NaLiCdSnS4(20-1) surface (P2/c)
functional: r2SCAN+rVV10
semilocal EA: 3.88 eV
ionisation potential from a semi-local functional: 5.55 eV

Pt7Zn(110) surface (Fm-3m)
functional: r²SCAN
surface formation energy: 1.9 J m-2

TaRu (P2/m), (100) surface, slab: large
functional: RPBE
DFT (RPBE) adsorption energy for H*: -0.68 eV

Y3As5O12(10-10) surface (R3)
functional: r²SCAN
surface formation energy: 0.7 J m-2

cubic ZrOS(111) surface
functional: r²SCAN
surface formation energy: 0.9 J m-2

Pt3Ag2Au4(001) surface (C2/m)
functional: r²SCAN
O adsorption energy (r2SCAN): 2.37 eV
E_ads of OH (r2SCAN): 0.95 eV
r²SCAN adsorption energy difference ΔE_O − ΔE_OH: 1.41 eV

Zn11BeTe2Se10 (P3m1)
functional: r²SCAN
volume per atom: 23 Å³ per atom

BaAl2O4 (P6322)
functional: r²SCAN
formation energy from the elements: -3.3 eV per atom
measured: BaAl2O4 (hexagonal, P63): formation enthalpy -2324.2 kJ/mol (298 K)

Sc3Hf4Co4Cu3Sn3Sb4 (Imm2)
functional: r²SCAN
compression modulus: 123 GPa

Sc4Se3SCl4 (Pm), (10-1) surface
functional: r2SCAN+D4
surface formation energy: 0.3 J m-2

SrLaAlO4(010) surface (Cmcm)
functional: r²SCAN
ionization potential (IP): 4.2 eV

NaAgF2(10-17) surface (R-3m)
functional: r²SCAN
surface formation energy: 0.5 J m-2

Na3LiMo6Se8 (P1)
functional: r²SCAN
net magnetization: 0.0 μB/atom

SrAu4Zn2 (I4/mmm)
functional: r²SCAN
compression modulus: 97 GPa

Sc3Nb2InB8Sb (P3m1)
functional: r²SCAN
compression modulus: 141 GPa

Ta3WNi2 (Fmm2)
functional: r²SCAN
rms Fermi velocity: 3.03 10⁵ m/s
plasma frequency along the a axis: 3.69 eV
unscreened plasma frequency along b: 3.12 eV
plasma frequency along the c axis: 3.30 eV